DFT results

Cu15Si4 (space group I-43d); r2SCAN; elastic constant (C11): 226 GPa; elastic constant (C12): 132 GPa; elastic constant (C44): 74.9 GPa
Mn2Rh3Pt4 (space group C2/m); r2SCAN; elastic constant (C46): 2.9 GPa
NH4PO2N2H4 (space group P21/c, #14); r²SCAN+rVV10; elastic constant (C44): 9.7 GPa; elastic constant (C55): 7.7 GPa; elastic constant (C66): 11.9 GPa; elastic constant (C15): 6.8 GPa; elastic constant (C25): 3.0 GPa; elastic constant (C35): -1.7 GPa
LaMg2Ni (space group Cmcm, #63); r2SCAN; elastic constant (C44): 34.8 GPa; elastic constant (C55): 48.9 GPa; elastic constant (C66): 6.1 GPa
C7H8N2O4S (space group P-1, #2); r²SCAN+rVV10; elastic constant (C44): 4.8 GPa; elastic constant (C55): 9.3 GPa; elastic constant (C66): 6.8 GPa; elastic constant (C14): -1.5 GPa; elastic constant (C15): -1.6 GPa; elastic constant (C16): -2.2 GPa
Pd6Ge2P (space group P-62m, #189); r2SCAN; elastic constant (C11): 237 GPa; elastic constant (C12): 153 GPa; elastic constant (C13): 157 GPa; elastic constant (C33): 183 GPa; elastic constant (C44): 79.6 GPa
BaPdScS3 (space group Cmcm); r2SCAN; elastic constant (C55): 27.7 GPa; elastic constant (C66): 43.6 GPa
AgZn4Ga (space group C2/m); r2SCAN; elastic constant (C44): 38.2 GPa; elastic constant (C55): 22.2 GPa; elastic constant (C66): 13.6 GPa; elastic constant (C15): -11.9 GPa; elastic constant (C25): 0.0 GPa; elastic constant (C35): -24.4 GPa
ScHfRuRh (space group F-43m); r2SCAN; elastic constant (C11): 319 GPa; elastic constant (C12): 109 GPa; elastic constant (C44): 72.0 GPa
SiO2 (space group P21/c, #14); r2SCAN; elastic constant (C11): 29.7 GPa; elastic constant (C12): 2.6 GPa; elastic constant (C13): 15.0 GPa; elastic constant (C22): 44.1 GPa; elastic constant (C23): -10.2 GPa; elastic constant (C33): 40.5 GPa
LaScSe3 (space group Pnma, #62); r²SCAN+rVV10; elastic constant (C44): 46.4 GPa; elastic constant (C55): 35.1 GPa; elastic constant (C66): 53.7 GPa
GeWO4 (space group C2/c, #15); r²SCAN+U; elastic constant (C46): -10.8 GPa
α-Ho2Si2O7; r2SCAN; elastic constant (C44): 32.4 GPa; elastic constant (C55): 60.8 GPa; elastic constant (C66): 59.4 GPa; elastic constant (C14): -0.5 GPa; elastic constant (C15): 21.1 GPa; elastic constant (C16): 9.3 GPa
ZrP2 (space group Pnma); r2SCAN; elastic constant (C11): 229 GPa; elastic constant (C12): 66.2 GPa; elastic constant (C13): 74.8 GPa; elastic constant (C22): 245 GPa; elastic constant (C23): 75.1 GPa; elastic constant (C33): 283 GPa
HoPdGa2 (space group Cmcm, #63); r2SCAN; elastic constant (C44): 64.9 GPa; elastic constant (C55): 83.1 GPa; elastic constant (C66): 42.3 GPa
orthorhombic La2CuO4; r2SCAN; elastic constant (C44): 65.8 GPa; elastic constant (C55): 94.2 GPa; elastic constant (C66): 52.6 GPa